Calculated properties

With ωB97M-V with measured sublimation enthalpies, we obtain for the reaction MoHCp(CO)3(g) + 5 O2(g) → Mo(s) + 5 CO2(g) + 3 CO(g) + 3 H2(g) (remark: this method missed its lab check) a reaction enthalpy at 298 K of -20.19 eV.
Calculations on the reaction Ir(acac)3(g) + 69/2 H2O2(g) → Ir(s) + 15 CO2(g) + 45 H2O(g) (acac: acetylacetonate) with ωB97M-V with measured sublimation enthalpies (remark: this method missed its lab check) yield a reaction enthalpy at 298 K of -112.49 eV.
With ωB97M(2) with measured sublimation enthalpies, we obtain for the reaction Ru(CH2CHCHCH2)(PhEt)(g) + 16 CH3CH2OH(g) → Ru(s) + 16 CH3CHO(g) + 12 CH4(g) (PhEt: ethylbenzene) (remark: the same calculation in ωB97M-V missed its lab check) a reaction enthalpy at 298 K of 0.42 eV.
With ωB97M-V with measured sublimation enthalpies, we obtain for the reaction Rh(MeCp)(chd)(g) + 33/2 H2(g) → Rh(s) + 12 CH4(g) (chd: 1,3-cyclohexadiene) (remark: this method missed its lab check) a reaction enthalpy at 298 K of -12.43 eV.